Calculated properties

clean β2(2×4)-reconstructed GaAs(001), reaction PH2C(CH3)3(g) → PHC(CH3)3* + H* (dissociative adsorption; PHC(CH3)3 goes to the Ga atom and H to the As atom) at a threefold atom at the trench's edge and the dimer atom that it bears (bare Ga and bare As), surface cell area 2.55 nm² / RPBE//r2SCAN+rVV10 (remark: not checked against measurements) / adsorption energy before reaction, E(adsorbed) − E(separated): -0.29 eV / overall reaction energy, from the separated reactants to the product: 0.37 eV
low-cristobalite SiO2(101) carrying 4.9 single silanol (≡Si–OH) sites per nm², etch step (*O)2(*S)SiF + HCl(g) → (*O)2SiClF + *SH (HCl breaking the Si-S back bond; S in place of one of the site's O neighbours), 1.63 nm² supercell / rev-vdW-DF2//r2SCAN+rVV10 (remark: not checked against measurements) / E_ads = E(surface + reactant) − E(surface) − E(reactant): -0.29 eV / energy of the product state with respect to the non-interacting reactants: 0.73 eV